{"compound": "HfTiGe₂O₈", "space_group": "Immm", "method": "DFT-HSE06", "remark": "doubtful: it includes the strain energy of another functional's geometry", "HfGeO₄–TiGeO₄ mixing energy (Cmmm endmembers as reference) [meV/atom]": 5.576}